[ωB97X-D3(BJ)] gaseous GeMe2Br⁺, singlet, cation of: bromodimethylgermanium: Ge-C distance (center to ligand) = 1.908 Å, Ge-Br distance = 2.208 Å, Br-Ge-C angle = 116 degrees, C-Ge-C angle = 128 degrees
[ωB97X-D3(BJ)] gaseous GeEt⁻, triplet, anion of: ethylgermanium: Ge-C distance (center to ligand) = 2.062 Å
[ωB97X-D3(BJ)] gaseous GeMe3(dmae)⁺, doublet, cation of: (2-dimethylaminoethoxy)trimethylgermane: Ge-C distance (center to ligand) = 1.930 Å, Ge-O distance = 1.846 Å, Ge-N distance = 4.615 Å, smallest C-Ge-C angle = 113 degrees, largest C-Ge-C angle = 115 degrees, smallest C-Ge-N angle = 101 degrees
[ωB97X-D3(BJ)] gaseous GeEt2, name: diethylgermanium: Ge-C distance (center to ligand) = 1.989 Å, C-Ge-C angle = 96 degrees
[ωB97X-D3(BJ)] gaseous GeMe, name: methylgermanium: Ge-C distance = 1.985 Å
[ωB97X-D3(BJ)] gaseous GeEtCl⁺, doublet, cation of: chloro(ethyl)germanium: Ge-C distance (center to ligand) = 2.043 Å, Ge-Cl distance = 2.080 Å, C-Ge-Cl angle = 111 degrees
[ωB97X-D3(BJ)] gaseous GeMe3(OCH2CF3), name: trimethyl(2,2,2-trifluoroethoxy)germane: Ge-C distance (center to ligand) = 1.945 Å, Ge-O distance = 1.813 Å, smallest C-Ge-C angle = 112 degrees, largest C-Ge-C angle = 113 degrees, smallest C-Ge-O angle = 103 degrees, largest C-Ge-O angle = 109 degrees
[ωB97X-D3(BJ)] gaseous GeMeCl⁻, doublet, anion of: chloro(methyl)germanium: Ge-C distance = 2.032 Å, Ge-Cl distance = 2.356 Å, C-Ge-Cl angle = 93 degrees